Simulation summary

The recoil ejection of IrO from the surface of Ir(111), with a quarter layer of O in fcc hollows (2×2) (kick along the outward normal to the group IrO as a whole with ligands that it shared with its neighbours, which has 9 Ir-Ir and 2 O-Ir bonds to the surface and whose Ir lies 1.22 Å below the highest atom, 1.02 nm² cell at 0 K) was studied in r²SCAN molecular dynamics (remark: not checked against measurements), where its estimated residual outward kinetic energy of IrO after escape, for a recoil energy of 9.908 eV equals 0.60 eV, its estimated residual outward kinetic energy of IrO after escape, for a recoil energy of 10.46 eV equals 1.30 eV and its residual outward Ek of escaped Ir (est., E_recoil = 14.3 eV) equals 4.19 eV.